intermetallic Li$_3$In (No. 139) was studied in rev-vdW-DF2, where its transverse speed of sound in a polycrystal equals 2.240 km/s and its elastic Debye temperature equals 279.5 K. Within DFT (PBEsol), PbGe$_2$F$_6$ (No. 12) is found to have a volume of 17 Å³ per atom. the vanadium tungsten selenide VW$_3$Se$_8$ (No. 25) ((010) biaxial strain, ε = -0.5%) was studied in r2SCAN+D3(BJ), where its volume equals 20 Å³ per atom. the cadmium hafnium zirconium nitride Cd$_2$HfZrN$_4$ (No. 10) was studied in LDA+U (remark: doubtful), where its mean electron mass equals 0.81 electron masses.